With r²SCAN+rVV10, we obtain for COS adsorbed on hydroxylated monoclinic HfO2(-111), with 2.3 terminal OH and 2.3 bridging OH per nm² (coverage 0.76 per nm², intact) (remark: at best metastable, as a reacted form is lower in r2SCAN+rVV10) a shortest bond from adsorbate S to surface Hf of 2.78 Å, a shortest bond from adsorbate O to surface Hf of 2.27 Å, a shortest bond from adsorbate C to surface O of 1.37 Å, a largest change in S-C bond length on adsorption of 0.126 Å and a largest change in C-O bond length on adsorption of 0.091 Å.
With r²SCAN on r²SCAN+rVV10 geometries, we obtain for a surface Si atom (bonded to 3 Si, and to Cl of the adsorbate; 0.4 Å below the adsorbate-free surface's top heavy atom; one of 2 alike) beside intact adsorbed ZrCl4 on clean Si(100)-p(2×2) surface with asymmetric dimers (adsorbate coverage of 0.85 per nm²) (remark: partly dissociated, with a bond stretched by over 18%; at best metastable, as a reacted form is lower) a Bader charge of Si (ground state) of 0.28 e, a Bader charge of Si (with the core hole, counting its charge) of -0.69 e and a range of the initial-state Si 2p3/2 shifts over the like atoms (highest less lowest) of 0.11 eV.
Calculations on Ag migration by the vacancy mechanism in Ti2AlC (P63/mmc) (on Al's site, paired with a vacancy of Al) with r2SCAN meta-GGA (remark: this method missed its lab check) yield an activation energy of diffusion at a fixed vacancy concentration of 0.74 eV.
With r²SCAN + Boltzmann transport with a constant mean free path, we obtain for B2 PdAl (No. 221) (r2SCAN lattice parameters and atomic positions) (remark: this method missed its lab check) an ordinary weak-field Hall coefficient at 295 K (negative if electron-like) of 0.660 ×10⁻¹⁰ m³/C.
Calculations on the reaction Ir(cod)Cp(g) + 26 H2O(g) → Ir(s) + 13 CO2(g) + 69/2 H2(g) (cod: 1,5-cyclooctadiene) with ωB97M-V with measured sublimation enthalpies (remark: this method missed its lab check) yield a reaction enthalpy at 298 K of 10.71 eV.
Calculations on N_O in a-In2O3 (mean over sites, Fermi level at the conduction band minimum, against ½N2 and ½O2) with HISS (remark: a learned potential made the glass; not checked against measurements, and a related check on crystals missed) yield a formation energy (charge +1) of 5.60 eV and a formation energy (charge -1) of 4.19 eV.
With PW6B95-D3(BJ)//ωB97X-D3(BJ), we obtain for the homogeneous gas-phase protolytic reaction between BBr3 and CH3OH producing BBr2OCH3 and HBr a reaction enthalpy at 298 K of -79.6 kJ/mol.
With r²SCAN-D4//ωB97X-D3(BJ), we obtain for the gas-phase electron-impact dissociative ionization Ag(PH3) + e⁻ → PH3⁺ + Ag + 2e⁻ (remark: not checked against measurements) a thermochemical threshold energy at 0 K of 10.00 eV.